When PtSi thermal ALD (Pt(CH₂CHCH₂)₂ → Si₂H₆ pulse sequence) on PtSi(011) (Si-terminated, b < a < c) (doses: 10 Pa for 2 s then 100 Pa for 10 s, with 5 s purges) is calculated with a mean-field microkinetic model on r²SCAN+rVV10//rev-vdW-DF2 (worse than guessing on published processes) (remark: this model missed its lab check; growth from the precursor alone may be false; the model has no sink for the precursor's carbon, so any that stays limits growth; saturation is unsure, as dense layers rebuild the surface; no growth of PtSi, with solid C favoured; that may be false, as this functional puts deposition too far uphill; not yet steady; a gap in growth may be false, as a full layer can jam in the model), the net Pt growth per cycle at 400 °C is 0.0081 atoms/nm² and the net Si growth per cycle at 400 °C is 0.0081 atoms/nm².

We ran LAK ΔSCF on r²SCAN geometries on an O atom (of a hydroxyl; neighbours Zn at 1.92 Å (which has 4 O), In at 2.06 Å (5 O); H at 0.991 Å; 0.99 Å from the defect) at interstitial H (charge -1; as a hydroxyl; nearest metals Zn at 2.4 Å, Ga at 2.5 Å, In at 2.5 Å, In at 3.0 Å and Ga at 3.2 Å) in amorphous In-Ga-Zn-O (In:Ga:Zn = 2:2:1) (remark: a learned potential made the glass; it may ionize in a larger cell; metals trap two of the electrons, and in HSE06 such forms are almost never as stable as charge +1; without the cell's charged background, about 0.2 eV higher per unit of positive charge) and found that its O 1s core-level shift (CLS) from the mean O binding energy in the pristine film is 0.96 eV.

We ran a collision-limit estimate on r²SCAN-D4//PBE0-D3(BJ) with Lindemann falloff on the gas-phase reaction SiH3N(CH3)2 → SiH3NCH3 + CH3 (remark: not checked against measurements) and found that its lg(k_upper / s⁻¹) at 300 °C, 100 Pa of N₂ is -9.5.

We ran r²SCAN+rVV10 on antipolar orthorhombic (Pbca) HfO2 with La on 6.25% of the cation sites and compensating vacancies on 1.56% of the O sites, with the dopants filling adjacent cation planes in turn, normal to the polar phase's c axis (supercell of Hf₃₀La₂O₆₃, σij = 0 for all components) and found that its effective coordination number around La is 6.0, its mean bond distance of La to its bonded neighbours is 2.357 Å, its effective coordination number around Hf is 6.8, its mean bond distance of Hf to its bonded neighbours is 2.135 Å, its effective coordination number around O is 3.4 and its mean bond distance of O to its bonded neighbours is 2.139 Å.